Simulation summary

crystal, symmetry, system, method, remark, surface energy (chemical potentials midway between the pure elements' limits) [J m⁻²]
TiN(553) slab, Fm-3m, "miscut from nitrogen-terminated (111), not reconstructed, energetically preferred edge in PBEsol at the middle of the chemical potential range, most undercoordinated atom N with 3 neighbors, 0.67 N atoms per period short of the bulk-plus-terrace count", r2SCAN+rVV10 on rescaled PBEsol geometries, "not checked against measurements; a single point with large forces left, so relaxing it would change the energy", 3.33